Simulation summary

Calculations on Ru substituting for Al at the coincidence interface of Al-terminated θ-CuAl2(001) with Ti(0001) (substitutional solute on the most compressed Al site, one solute atom per 1.08 nm² of interface, 3:15 surface-cell coincidence, in-plane rotation of 15°, in-plane strains of 0.1% and -3.6% in Ti) with r²SCAN (remark: not checked against measurements; an idealized interface, with no sites tried inside the Ti; the partner has distorted; the host has moments that may be an artifact; the interface was relaxed in a higher electronic state) yield an energy change on moving the solute from a substitutional site in bulk CuAl$_{2}$ to the segregation site of -0.61 eV.